When Cu4Re6Te3S8 in R-3c is calculated with r2SCAN with the gap of HSE06, with independent particles, the highest principal refractive index at 1310 nm is 3.31.
We ran r2SCAN with the gap of HSE06, with independent particles on Sc<sub>15</sub>Sb<sub>17</sub>S<sub>48</sub> in P1 (gap: HSE06, wavelength: 1310, height: 262) and found that its highest principal refractive index at 1310 nm is 3.20.